With r2SCAN+rVV10, we obtain for orthorhombic Lu2IrH3 (Immm) a total magnetic moment per atom of 0.00 Bohr magnetons per atom.
Calculations on orthorhombic PbBr2 (Pnnm) with r2SCAN meta-GGA yield a total magnetic moment per atom of 0.00 Bohr magnetons per atom.
Calculations on trigonal Zr2Te3I (P3m1) with rev-vdW-DF2 yield a total magnetic moment per atom of 0.00 Bohr magnetons per atom.
With rev-vdW-DF2, we obtain for β-HfNBr a total magnetic moment per atom of 0.00 Bohr magnetons per atom.
Calculations on monoclinic MoSeS (Cm) with r2SCAN+rVV10 yield a total magnetic moment per atom of 0.00 Bohr magnetons per atom.
With GGA-PBEsol, we obtain for hexagonal CaGaAl (P-6m2) a total magnetic moment per atom of 0.00 Bohr magnetons per atom.
Calculations on tetragonal Ba2FeNbO6 (P4/mmm) with r2SCAN meta-GGA yield a total magnetic moment per atom of 0.00 Bohr magnetons per atom.
Calculations on tetragonal ThRu2Ge2 (I4/mmm) with r2SCAN meta-GGA yield a total magnetic moment per atom of 0.00 Bohr magnetons per atom.